B<sub>2</sub>PN (space group I-42d, no. 122); Hartree-Fock; theoretical band-gap energy: 10.0 eV
CsLaSi2O6 (space group P4/mmm); HSEsol; theoretical band-gap energy: 3.0 eV
MnIr<sub>3</sub>Pd (space group Imm2, no. 44), on the lattice of MnCo3Pd; HSE06 (remark: doubtful: it relaxed to a cell whose proportions differ from the given one's by over 8%); theoretical band-gap energy: 0.0 eV
TiCo<sub>2</sub>Al<sub>5</sub> (space group I4/mmm, no. 139); HSE06; theoretical band-gap energy: 0.0 eV
Co3CuAl2 (space group P3m1); PBEsol+SOC; theoretical band-gap energy: 0.0 eV
A15 Ta<sub>3</sub>Au, -1% biaxial strain in the (111) plane; LDA; theoretical band-gap energy: 0.0 eV [measured: unstrained Ta3Au (A15, Pm-3n): band gap = 0 eV (a metal, no gap)]
Pd2Se3 (space group R-3); r2SCAN; theoretical band-gap energy: 0.0 eV
AuAlSe<sub>2</sub> (space group I-42d, no. 122); HSEsol; theoretical band-gap energy: 1.0 eV